DFT results

According to PBEsol ΔSCF on r2SCAN+rVV10 geometries, a surface Hf atom (bonded to 5 O and N, and to O of the adsorbate; 1.1 Å below the adsorbate-free surface's top heavy atom) beside intact adsorbed O3 on aminated monoclinic HfO2(001) (bridging NH2: 3.8 nm⁻², bridging OH: 3.8 nm⁻²) (areal coverage of 0.95 per square nanometer) (remark: its lab check passed, but had no case like this; the surface is metastable, as it has a lower form; at best metastable, as a reacted form is lower; a bond of the surface opens; less sure for a transition metal in a compound) has a core-level Hf 4f7/2 binding-energy shift (relative to the substrate's own line) of -0.23 eV.